Task: estimate the SOGGA11 result for MoP in No. 109.
Answer: density of states within about 0.2 eV of the Fermi level 0.624 states/eV per atom and mean Fermi velocity 3.841 10⁵ m/s

Task: estimate the PBEsol+SOC result for MnPtNi2 in No. 123.
Answer: density of states within about 0.2 eV of the Fermi level 1.087 states/eV per atom, largest spin moment on one atom 3.277 μB and largest orbital moment on one atom, in size 0.075 μB

Q: What does r²SCAN give for GaAl2BP4 in No. 44?
A: The density of states within about 0.2 eV of the Fermi level is 0.229 states/eV per atom.

Q: What does r²SCAN give for Cd2Ge3 in No. 12?
A: The density of states within about 0.2 eV of the Fermi level is 0.449 states/eV per atom.